Computed values

We ran AM05 on Te substituting for Se (next to 3 Ba and 3 La) in BaLa2Se3 (P-3m1) (1 in 12) (remark: doubtful: it includes the strain energy of another functional's geometry) and found that its substitution energy E_sub is 0.92 eV.
We ran DFT-HSE06 on a Bi_{Te} center (next to 3 Hg and 1 Zn) in mercury zinc telluride HgZnTe2 (Pmn21) (1 of 16 replaced) (remark: doubtful: it includes the strain energy of another functional's geometry) and found that its substitution energy E_sub is 1.80 eV.